{"compound": "Sn(BF4)F", "space_group": "Cc", "method": "r²SCAN+SOC", "valence spin splitting [meV]": 0.00, "conduction spin splitting [meV]": 16}
{"compound": "CeTh3O8", "space_group": "Pm-3m", "method": "r²SCAN+SOC", "valence spin splitting [meV]": 0.00, "valence spin splitting coefficient α [eV Å]": 0.00, "conduction spin splitting [meV]": 0.00, "conduction spin splitting coefficient α [eV Å]": 0.00}
{"compound": "Ca2MgBr6", "space_group": "C2/m", "method": "r²SCAN+SOC", "valence spin splitting [meV]": 0.00, "valence spin splitting coefficient α [eV Å]": 0.00, "conduction spin splitting [meV]": 0.00, "conduction spin splitting coefficient α [eV Å]": 0.00}
{"compound": "RbNaTeO4", "space_group": "P63", "method": "r²SCAN+SOC", "valence spin splitting [meV]": 12, "valence spin splitting coefficient α [eV Å]": 0.12, "conduction spin splitting [meV]": 0.00}
{"compound": "NaLiCa2Cl6", "space_group": "R3", "method": "r²SCAN+SOC", "valence spin splitting [meV]": 0.00, "conduction spin splitting [meV]": 0.00}
{"compound": "Ruddlesden–Popper Li2SrNb2O7", "space_group": "I4/mmm", "method": "r²SCAN+SOC", "valence spin splitting [meV]": 0.00, "valence spin splitting coefficient α [eV Å]": 0.00, "conduction spin splitting [meV]": 0.00, "conduction spin splitting coefficient α [eV Å]": 0.00}
{"compound": "C7H4N2O2Se", "space_group": "P21", "method": "r²SCAN+SOC", "valence spin splitting [meV]": 0.00, "conduction spin splitting [meV]": 0.00}
{"compound": "Li2SrThF8", "space_group": "I-4", "method": "r²SCAN+SOC", "valence spin splitting [meV]": 28, "valence spin splitting coefficient α [eV Å]": 0.10, "conduction spin splitting [meV]": 44}
{"compound": "K2Zn(NH2)4", "space_group": "P21/c", "method": "r²SCAN+SOC", "valence spin splitting [meV]": 0.00, "valence spin splitting coefficient α [eV Å]": 0.00, "conduction spin splitting [meV]": 0.00, "conduction spin splitting coefficient α [eV Å]": 0.00}
{"compound": "Li2PbI4", "space_group": "C2/m", "method": "r²SCAN+SOC", "valence spin splitting [meV]": 0.00, "valence spin splitting coefficient α [eV Å]": 0.00, "conduction spin splitting [meV]": 0.00, "conduction spin splitting coefficient α [eV Å]": 0.00}
{"compound": "Sr3Ga2N4", "space_group": "Pnna", "method": "r²SCAN+SOC", "valence spin splitting [meV]": 0.00, "valence spin splitting coefficient α [eV Å]": 0.00, "conduction spin splitting [meV]": 0.00, "conduction spin splitting coefficient α [eV Å]": 0.00}
{"compound": "Zn(AsF6)F", "space_group": "Imma", "method": "r²SCAN+SOC", "valence spin splitting [meV]": 0.00, "valence spin splitting coefficient α [eV Å]": 0.00, "conduction spin splitting [meV]": 0.00, "conduction spin splitting coefficient α [eV Å]": 0.00}
{"compound": "Cs2SO4", "space_group": "Pnma", "method": "r²SCAN+SOC", "valence spin splitting [meV]": 0.00, "valence spin splitting coefficient α [eV Å]": 0.00, "conduction spin splitting [meV]": 0.00, "conduction spin splitting coefficient α [eV Å]": 0.00}
{"compound": "CsKMo3O10", "space_group": "P-1", "method": "r²SCAN+SOC", "valence spin splitting [meV]": 0.00, "valence spin splitting coefficient α [eV Å]": 0.00, "conduction spin splitting [meV]": 0.00, "conduction spin splitting coefficient α [eV Å]": 0.00}
{"compound": "Rb2H2P2O6·2H2O", "space_group": "P21/c", "method": "r²SCAN+SOC", "valence spin splitting [meV]": 0.00, "valence spin splitting coefficient α [eV Å]": 0.00, "conduction spin splitting [meV]": 0.00, "conduction spin splitting coefficient α [eV Å]": 0.00}
{"compound": "C14H16S4", "space_group": "P-1", "method": "r²SCAN+SOC", "valence spin splitting [meV]": 0.00, "valence spin splitting coefficient α [eV Å]": 0.00, "conduction spin splitting [meV]": 0.00, "conduction spin splitting coefficient α [eV Å]": 0.00}
{"compound": "KPtPaS3", "space_group": "Cmcm", "method": "r²SCAN+SOC", "valence spin splitting [meV]": 0.00, "valence spin splitting coefficient α [eV Å]": 0.00, "conduction spin splitting [meV]": 0.00, "conduction spin splitting coefficient α [eV Å]": 0.00}
{"compound": "CsAg2CuS2", "space_group": "C2/m", "method": "r²SCAN+SOC", "valence spin splitting [meV]": 0.00, "valence spin splitting coefficient α [eV Å]": 0.00, "conduction spin splitting [meV]": 0.00, "conduction spin splitting coefficient α [eV Å]": 0.00}
{"compound": "PbS", "space_group": "I4/mmm", "method": "r²SCAN+SOC", "valence spin splitting [meV]": 0.00, "valence spin splitting coefficient α [eV Å]": 0.00, "conduction spin splitting [meV]": 0.00, "conduction spin splitting coefficient α [eV Å]": 0.00}
{"compound": "CaZnSi3O8", "space_group": "P-1", "method": "r²SCAN+SOC", "valence spin splitting [meV]": 0.00, "valence spin splitting coefficient α [eV Å]": 0.00, "conduction spin splitting [meV]": 0.00, "conduction spin splitting coefficient α [eV Å]": 0.00}
{"compound": "C24H22O4", "space_group": "P-1", "method": "r²SCAN+SOC", "valence spin splitting [meV]": 0.00, "valence spin splitting coefficient α [eV Å]": 0.00, "conduction spin splitting [meV]": 0.00, "conduction spin splitting coefficient α [eV Å]": 0.00}
{"compound": "IrTe6Br3", "space_group": "R-3c", "method": "r²SCAN+SOC", "valence spin splitting [meV]": 0.00, "valence spin splitting coefficient α [eV Å]": 0.00, "conduction spin splitting [meV]": 0.00, "conduction spin splitting coefficient α [eV Å]": 0.00}
{"compound": "Na2GePoO6", "space_group": "P-31c", "method": "r²SCAN+SOC", "valence spin splitting [meV]": 0.00, "valence spin splitting coefficient α [eV Å]": 0.00, "conduction spin splitting [meV]": 0.00, "conduction spin splitting coefficient α [eV Å]": 0.00}
{"compound": "SnGe2Se6", "space_group": "C2/c", "method": "r²SCAN+SOC", "valence spin splitting [meV]": 0.00, "valence spin splitting coefficient α [eV Å]": 0.00, "conduction spin splitting [meV]": 0.00, "conduction spin splitting coefficient α [eV Å]": 0.00}